DFT results

Ti₂Pt₃ in Cmcm, (001) surface plane, 4.6 Å film; vdW-DF-cx (remark: doubtful: it includes the strain energy of another functional's geometry); surface formation energy: 2.06 J m⁻²
AuZnGe in F-43m, (110) surface, 4.3 Å film; r2SCAN+SOC (remark: doubtful: it includes the strain energy of another functional's geometry); surface formation energy: 0.87 J m⁻²
U₂PN₂ in P-3m1, (11-20) surface plane, 5.6 Å film; PET-OMat-S (machine-learned potential); surface formation energy: 1.49 J m⁻²
Pd₂AgSn₂ in P-3m1, (10-10) surface plane, 7.8 Å film; DFT (r2SCAN); surface formation energy: 1.18 J m⁻²